Computed values

Crystal	Space group	System	Method	Result
double perovskite Ca2GaTaO6	-	-	DFT (r2SCAN)	computed lowest direct bandgap 5.06 eV; computed band-gap energy (incl. SOC) 4.88 eV
NaSr3SbO6	R-3c	-	DFT (r2SCAN)	average on-site harmonic force constant for sodium 79 N/m; average on-site harmonic force constant for strontium 122 N/m; average on-site harmonic force constant for antimony 591 N/m; average on-site harmonic force constant for oxygen 163 N/m
Nb4GaSnC2	P-6m2	-	DFT (r2SCAN)	plasma frequency ωp 4.8 eV; root-mean-square Fermi velocity 0.54 ×10⁶ m/s; spin-summed density of states at the Fermi energy 0.46 per eV per atom; electron-phonon coupling strength 0.60; transport EPC parameter 0.61; energy below which phonons contribute 50% of the transport coupling constant λtr 21 meV
Cs2Hg3Se4	Ibam	-	r2SCAN+rVV10	average on-site harmonic force constant for cesium 25 N/m; average on-site harmonic force constant for mercury 93 N/m; average on-site harmonic force constant for selenium 90 N/m
Mg(NO3)2·2H2O	P21/c	conduction-band electrons	r2SCAN + SOC	thermopower at 600 K for a doping level of 1e+18 cm⁻³ -767 uV/K; thermopower at 600 K for a doping level of 1e+19 cm⁻³ -569 uV/K; thermopower at 600 K for a doping level of 1e+20 cm⁻³ -371 uV/K; thermopower at 600 K for a doping level of 1e+21 cm⁻³ -177 uV/K
orthorhombic BiB3O6	-	-	DFT (r2SCAN)	elastic stiffness constant C11 321 GPa; elastic stiffness constant C12 58.5 GPa; elastic stiffness constant C13 71.4 GPa; elastic stiffness constant C22 315 GPa; elastic stiffness constant C23 47.7 GPa; elastic stiffness constant C33 350 GPa
Ba4Hf3O10	I4/mmm	-	DFT (r2SCAN)	highest phonon frequency ω_max 805 cm^-1; ⟨ωph⟩ 269 cm^-1; Debye temperature from the mean phonon frequency 517 K; largest frequency gap in the phonon band structure 27 cm^-1; E_ZPE 50.1 meV atom⁻¹; specific isochoric heat capacity cv at T = 298 K 0.287 J/g·K
B11 TiAg	P4/nmm	-	DFT (r2SCAN)	percent a-axis strain at 1% volumetric strain 0.32; percentage lattice strain Δc/c at 1% volume dilatation 0.35